{"formula": "Pd4Ni", "sg": "C2/m, monoclinic", "xc": "AM05+SOC", "remark": "doubtful", "magnetic moment [μB/atom]": 0.4}
{"formula": "SrCa3Cu", "sg": "Pm-3m, cubic", "xc": "BEEF-vdW", "enthalpy of formation [eV atom⁻¹]": 0.0}
{"formula": "Sr2NaLaIr", "sg": "P4/mmm, tetragonal", "xc": "AM05", "volume [Å^3/atom]": 39}
{"formula": "TaVTi4Ga2", "sg": "I4/mmm, tetragonal", "case": "biaxial ε∥ = +2%, (001) plane", "xc": "GGA-PBEsol", "lowest zone-centre optic mode frequency (negative when imaginary) [cm⁻¹]": 60.99}
{"formula": "HfSi5C6", "sg": "R3, rhombohedral", "case": "biaxial ε∥ = -1.5%, (0001) plane", "xc": "rMS-RPBEl", "E(ε) − E(0) [meV/atom]": 7.990, "mean in-plane normal stress in the tension-positive convention [GPa]": -7.600}
{"formula": "La3Ga", "sg": "I4/mmm, tetragonal", "xc": "AM05", "enthalpy of formation [eV atom⁻¹]": -0.3}
{"formula": "HgZn2SeTe2", "sg": "P3m1", "xc": "HSE", "average electron effective mass [mₑ]": 0.07}
{"formula": "ZrPtPdZn", "sg": "Imm2, orthorhombic", "xc": "HSE", "volume [Å^3/atom]": 16}
{"formula": "PtAg3", "sg": "Pm-3m", "xc": "r2SCAN+SOC", "remark": "doubtful", "average DOS within approximately ±0.2 eV of the Fermi level [states/eV per atom]": 0.279}
{"formula": "MgLa2VO6", "sg": "R-3, rhombohedral", "xc": "PBEsol+SOC", "magnetic moment [μB/atom]": 0.1}
{"formula": "NbWHfC3", "sg": "P3m1", "xc": "rev-vdW-DF2", "average DOS within approximately ±0.2 eV of the Fermi level [states/eV per atom]": 0.462}
{"formula": "LaZrTaO6", "sg": "P-31c, trigonal", "xc": "DFT-LDA", "directionally averaged hole effective mass (harmonic mean) [mₑ]": 1.902}
{"formula": "Cd2Ag3", "sg": "Immm", "case": "-3% uniaxial strain along [001]", "xc": "PET-OMat-S (machine-learned potential)", "E(ε) − E(0) [meV/atom]": 3.053, "uniaxial stress (tension positive) [GPa]": -1.829}
{"formula": "Pd2Mg3", "sg": "P-3m1", "xc": "HSE", "compression modulus [GPa]": 71}
{"formula": "SrCa2P2", "sg": "P-3m1, trigonal", "xc": "AM05", "volume [Å^3/atom]": 28}
{"formula": "GaAl2B2N5", "sg": "Cm", "xc": "B3LYP", "theoretical lowest direct band-gap energy E_dir [eV]": 4.975}